hydroxylated α-cristobalite SiO2(101) (single silanols, 4.9 OH/nm²), band of the symmetric Si-C stretch of CH3 bonded to Si (mixed with the symmetric Si-O stretch of O bonded to two Si; one mode per cell) at the reacting site before the step O-SiMe3* + AlMe2(OiPr) → O-AlMe(OiPr)* + SiMe4 (earlier: SiMe3(NMe2) binds at O-H and loses NMe2 as HNMe2), 1.6 nm² surface cell
functional: rev-vdW-DF2
remark: not checked against measurements; less sure, as it couples to atoms that were held
absolute IR intensity A per cell (E-field perpendicular to the surface): 4.6 km/mol

clean β-Si3N4(0001) surface, band of the symmetric C-H stretch of CH3 bonded to N (one mode per cell) at the reacting site after the step SiMe3(NMe2) → SiMe3* + NMe2*, 1.5 nm² surface cell
functional: r²SCAN+rVV10
remark: not checked against measurements; the product may have lower forms
absolute IR intensity A per cell (E-field perpendicular to the surface): 44 km/mol

otherwise H-terminated Si(110), band of the Si-H stretch of SiH bonded to Ge and two Si (one mode per cell) beside the reacting site before the step Si2H6(g) → Si2H5* + H* (at two bonded surface atoms (bare Si and bare Ge)), 1.3 nm² surface cell
functional: DFT (PBEsol)
remark: not checked against measurements
absolute IR intensity A per cell (E-field perpendicular to the surface): 8.5 km/mol